First-principles data

Formula & System & Method & Remark & Core-level Hf 4f7/2 binding energy (from the vacuum level of the adsorbate-free surface, calibrated to one measured line) [eV] \\
\hline
OH-terminated m-HfO$_{2}$($\bar{1}$11) (terminal OH: 2.3 nm⁻², bridging OH: 2.3 nm⁻²) & surface Hf atom (bonded to 6 O, and to Br of the adsorbate; 1.6 Å below the adsorbate-free surface's top heavy atom; one of 3 alike) beside reacted SiBr4 (split into Br3Si (on Hf and O) and Br (on Hf)), coverage 0.76 × 10¹⁴ cm⁻² & PBEsol ΔSCF on r2SCAN+rVV10 geometries & its lab check passed, but had no case like this; its calibration, in a metal, may not carry over; other products may be lower; less sure for a transition metal in a compound & 21.22 \\